Zn/Hf co-substituted GaN in the layered hexagonal phase, kept flat, with cation-site fractions of 16.7% and 16.7%, respectively, clamped to the wurtzite phase's (0001) plane at +2% biaxial strain, one quasi-random Ga32Zn8Hf8N48 cell / r2SCAN (remark: the same calculation in HSE06 missed its lab check) / calculated bandgap (counting any defect levels): 1.61 eV
polar orthorhombic (Pca21) HfO2 with Be on 3.12% of the cation sites and compensating vacancies on 1.56% of the O sites, clamped to the polar phase's (111) plane at -2% biaxial strain, in its own lowest orientation, one quasi-random Hf31BeO63 cell / PBEsol (remark: not checked against measurements) / short lattice constant of the pseudocubic cell: 4.989 Å / intermediate pseudocubic lattice parameter: 4.994 Å / largest pseudocubic lattice parameter: 5.188 Å